Computed values

We ran HSE06 hybrid DFT on NbAgCo2Ni2 (Imm2) (remark: doubtful) and found that its formation energy is -0.01 eV/atom.